Calculated properties

[r²SCAN+SOC] GeHfV (#129), (001) face, 14.4 Å thick layer: WF = 2.8 eV
[r2SCAN meta-GGA] Ga2InNi2, (10-10) surface slab, ~11 Å thick, indexed on the ordered crystal's axes, outermost Ga replaced by Al: WF = 4.7 eV
[HSE06 hybrid DFT] Cr3N2, (0001) surface slab, t ≈ 7 Å, outermost N atoms replaced with O: WF = 5.1 eV
[DFT-LDA] Al2BIr6, (111) surface slab, ~9 Å thick, indexed on the ordered crystal's axes, outermost Al replaced by Cd: WF = 5.2 eV
[HSE06 hybrid DFT] Al5CoPd4 (#123), (110) face, 4.2 Å thick layer (remark: doubtful): WF = 4.7 eV
[DFT (PBEsol)] rock-salt NZr (#225), (001) face, 9.1 Å thick layer: WF = 2.2 eV; vs lab value: NZr (Fm-3m): work function 3.9 eV
[DFT-LDA] CaCdPd (#62), (100) face, 10.8 Å thick layer: WF = 4.3 eV
[HSE06 hybrid DFT] NbFe4B2, (100) film, about 8 Å thick (on the ordered crystal's own axes), with Co for the outermost Fe (remark: doubtful): WF = 4.5 eV
[DFT (PBEsol)] MgMo2Si2 (P4/mbm), (100) surface, 6.6 Å film: WF = 4.4 eV
[BLYP] MgScNiCu (F-43m), (110) surface, 6.6 Å film: WF = 3.3 eV
[r²SCAN+rVV10] Co5Ir4 (#139), (110) face, 11.0 Å thick layer: WF = 4.9 eV
[DFT (PBEsol)] ScZr2Fe, (001) film, about 8 Å thick (on the ordered crystal's own axes), with Co for the outermost Fe: WF = 3.8 eV
[HSE06 hybrid DFT] Bi2InY, (110) surface slab, ≈9-Å-thick layer: WF = 3.8 eV
[r²SCAN+SOC] MgPtSc (#189), (10-10) face, 12.3 Å thick layer: WF = 3.3 eV
[HSEsol] NbO4Sr2 (#139), (100) face, 10.0 Å thick layer: WF = 2.1 eV
[r2SCAN meta-GGA] Co5Cu (#187), (11-20) face, 3.7 Å thick layer: WF = 4.4 eV